When MgNaO6WY (P21, no. 4) is calculated with r2SCAN, the strongest infrared line is 356 cm-1, the strongest infrared line's intensity is 839 km/mol, the total infrared intensity is 8889 km/mol and the highest polar longitudinal frequency is 893 cm-1.